DFT results

When the aqueous cleavage of the B-O bond of B(OH)2-OB(OH)2 (a cluster model of B2O3) by water (3 further explicit waters, in pure water, associative path) is calculated with PBE0-D3(BJ)/SMD//B3LYP-D4 (remark: this method missed its lab check), the activation free energy at 25 °C (largest rise from the reactants or any earlier minimum) is 47.9 kJ mol⁻¹ and the log10 of the pseudo-first-order Eyring rate constant per bond in s⁻¹ at 25 °C in pure water is 4.4.

We ran optB88-vdW//rev-vdW-DF2 on SiI2N(CH3)2 adspecies on the Si termination of Mo3Si(110) (remark: the same calculation in rev-vdW-DF2 missed its lab check; some starts fell apart, so it may be short-lived) and found that its formation energy referenced to gas-phase CH4, NH3, SiH4, HI and H2 is -2.33 eV.